Calculated properties

Calculations on GaNi12Mn3 (space group #123) with DFT-r2SCAN yield a worst-axis ρ0λ of 19.4 ×10⁻¹⁶ Ω m² and a current spin polarisation P of 45 %.
With DFT-r2SCAN, we obtain for Pd9MnCa2 (space group #123) a worst-axis ρ0λ of 18.2 ×10⁻¹⁶ Ω m² and a current spin polarisation P of 5 %.
Calculations on AuTi3C (space group #11) with DFT-r2SCAN yield a worst-axis ρ0λ of 53.3 ×10⁻¹⁶ Ω m².
Calculations on CoTbSi (space group #62) with DFT-r2SCAN yield a worst-axis ρ0λ of 27.7 ×10⁻¹⁶ Ω m².
Calculations on Zr2Rh3Pd3 (space group Pmmm) with DFT-r2SCAN yield a worst-axis ρ0λ of 14.2 ×10⁻¹⁶ Ω m² and a current spin polarisation P of -15 %.
With DFT-r2SCAN, we obtain for Y4AgIn3 (space group P4/mmm) a worst-axis ρ0λ of 24.5 ×10⁻¹⁶ Ω m².
With r²SCAN+rVV10, we obtain for AmAuRaSe3 (space group #63) a worst-axis ρ0λ of 182 ×10⁻¹⁶ Ω m² and a current spin polarisation P of 100 %.
With DFT-r2SCAN, we obtain for Ta2ScMgN4 (space group #10) a worst-axis ρ0λ of 20.4 ×10⁻¹⁶ Ω m².